Ti₂Nb₂S₅ (P6₃/mmc) was studied in r²SCAN+rVV10, where its mass density equals 4.98 g/cm³, its atomisation energy per atom equals 5.80 eV/atom and its electronic density of states at the Fermi level N(EF) equals 0.165 per eV per atom.